formula, space group, case, method, remark, result
CuRh₂, I4/mmm, -, hybrid DFT (HSE06), -, computed band gap 0.0 eV
Ti₂IrSi₂, P4/mbm, -, PET-OMat-S (machine-learned potential), -, lowest optical phonon at the zone centre (negative if imaginary) 77.03 cm⁻¹
Mg₃ZnO₄, Cmmm, -, DFT (PBEsol), without LO-TO splitting, top optical phonon 557 cm⁻¹
SrNi₂Cu₃, P6/mmm, using the SrNi₂Zn₃ cell parameters, MS0, "doubtful: the cells may be in different spin or electronic states, so their differences needn't come from the stated change", density of states within about 0.2 eV of the Fermi level 0.600 states/eV per atom
Rb₂MnCl₄Br₂, I4/mmm, using the K₂MnCl₄Br₂ cell parameters, DFT (r2SCAN), -, lowest optical phonon at the zone centre (negative if imaginary) 39.72 cm⁻¹
LaRu2Ge2, I4/mmm, -, PBEsol+DMFT, -, largest lasting moment of a d shell in the paramagnet 0.072 μB; largest instantaneous moment of a d shell 1.466 μB; mass enhancement of the quasiparticles 1.097
Cd₄HgS₄Te, Imm2, (001) in-plane biaxial strain of +1%, hybrid DFT (HSE06), -, longest distance from S to its first shell of neighbours 2.584 Å; strain normal to the (001) plane -1.462 %
Ge₂SeTe, Pmm2, -, SCAN, -, energy of formation -0.1 eV per atom
AlN, Fm-3m, +2.4% biaxial strain in the (001) plane, MEAM (force field), -, "energy relative to the unstrained cell 14.25 meV/atom; mean in-plane stress, positive in tension 10.34 GPa"
W3Ti, Ama2, on the lattice of W3Mo, DFT (r2SCAN), -, mean distance to the nearest neighbour 2.593 Å; mean distance from the Ti site to its 14 nearest neighbours 2.933 Å
Nb₄PdAg, Cmmm, -, r²SCAN+SOC, -, volume 17 Å³ per atom
Sr₂RuGaO₆, Fm-3m, -, hybrid DFT (HSE06), not the ground state, net moment 0.3 μB per atom
magnesium selenide (MgSe), R3m, -, DFT (PBEsol), -, static permittivity 7
YTaAs, I4/mmm, -, hybrid DFT (HSE06), without LO-TO splitting, top optical phonon 223 cm⁻¹
CuAlI4, I-4, -, DFT (PBEsol), -, bulk modulus 9 GPa
BaSr₄N₂S₂, C2/m, -, DFT (r2SCAN), -, lattice constant a 13.95 Å; lattice constant b 5.034 Å; density 4.093 g/cm³; mean distance to the nearest neighbour 2.666 Å; β of the conventional cell 125.2 °